Task: estimate the DFT-PBE result for bismuth scandate (BiScO3) (Pm-3m) (5 GPa).
Answer: optical anisotropy Δn (ne − no) 0.000

Q: What does DFT-PBEsol give for calcium peroxide (CaO2) (I4/mmm) (remark: doubtful)?
A: The optical anisotropy Δn (ne − no) is 0.045.

Task: estimate the DFT (r2SCAN) result for zinc-blende InP (F-43m).
Answer: optical anisotropy Δn (ne − no) 0.000

Q: What does DFT-PBEsol give for tetragonal BaTiO3 (P4mm) (remark: doubtful)?
A: The optical anisotropy Δn (ne − no) is -0.134.
When it is measured, the size of the birefringence is 0.055 (tetragonal, single crystal, 298 K, negative, n_c - n_a = -0.055).

Q: What does DFT-PBEsol give for ordered Zr0.5Hf0.5O2 (I-4m2) (remark: doubtful)?
A: The optical anisotropy Δn (ne − no) is -0.036.

Q: What does DFT-PBE give for germanium oxide (GeO2) (R32) (remark: doubtful)?
A: The optical anisotropy Δn (ne − no) is 0.044.
Experimentally, GeO2 (hexagonal, P3121) has a size of the birefringence of 0.04.

Q: What does DFT-PBEsol give for vacancy-ordered double perovskite rubidium hexabromostannate (Fm-3m) (4 GPa)?
A: The optical anisotropy Δn (ne − no) is 0.000.

Task: estimate the PBE+D3 result for cadmium telluride (CdTe).
Answer: optical anisotropy Δn (ne − no) 0.000